We ran DFT-r2SCAN on HfZr5N5 [C2/m] and found that its elastic constant C$_{44}$ is 119 GPa, its elastic constant C$_{55}$ is 141 GPa, its elastic constant C$_{66}$ is 114 GPa, its elastic constant C$_{15}$ is -13.6 GPa, its elastic constant C$_{25}$ is 4.2 GPa and its elastic constant C$_{35}$ is 7.2 GPa.